Computed values

- near-interface O dangling bond bonded to two Al for a-Al2O3 on 1L-MoS2, 1.3 Å into the amorphous Al2O3 from interface 1: HSE06+D3(BJ) (remark: one site in one model; a metastable level; the defect moves or rebonds away from this site; includes a wider rearrangement of the stack; its depth differs with its charge; this method missed its lab check) transition level above valence band of monolayer MoS2 (+1/0) 1.02 eV
- S replacing O near the interface of amorphous HfO2 on a single MoS2 layer, 1.2 Å into the amorphous HfO2 from interface 1, at a site bonded to 3 Hf: HSE06+D3(BJ) (remark: one site in one model; a metastable level; includes a wider rearrangement of the stack; this method missed its lab check) transition level above valence band of monolayer MoS2 (+2/+1) 1.57 eV, transition level below conduction band of monolayer MoS2 (+2/+1) 0.55 eV, transition level above valence band of amorphous HfO2 (+2/+1) 2.40 eV, transition level below conduction band of amorphous HfO2 (+2/+1) 3.16 eV, transition level above valence band of monolayer MoS2 (+2/0) 1.12 eV, transition level above valence band of monolayer MoS2 (+1/0) 0.67 eV
- an S vacancy with added N near the interface of amorphous SiO2 on monolayer MoS2, 1.5 Å into the monolayer MoS2 from interface 1: HSE06+D3(BJ) (remark: one site in one model; this method missed its lab check) transition level above valence band of monolayer MoS2 (+1/0) 0.09 eV, transition level above valence band of monolayer MoS2 (0/-1) 0.81 eV